Computed values

* S substituting for Si at the (114)[1-10] symmetric tilt grain boundary in C11b WSi2, one solute atom per 0.82 nm²: RPBE (remark: not checked against measurements) lowest segregation energy, referenced to a substitutional site in bulk WSi₂ (negative values favour segregation) -1.37 eV